an O vacancy with added 2 H near the interface of amorphous HfO2 on amorphous In2O3, 5.4 Å into the amorphous HfO2 from interface 1 by HISS (remark: one site in one model; a metastable level in HSE06; the same calculation in HSE06 missed its lab check) => transition level above valence band of amorphous In2O3 (+1/0) 1.88 eV